r2SCAN+rVV10 run on rutile-structured TiO₂, (100) film clamped to the lattice of SnO2, space group Pnn2, the ideal rutile cell's axes (remark: not checked against measurements; undoped rutile TiO2 comes out much too soft) finished: mean polar displacement of Ti along a = 0.000 Å, mean polar displacement of Ti along b = 0.000 Å, mean polar displacement of Ti along c = 0.277 Å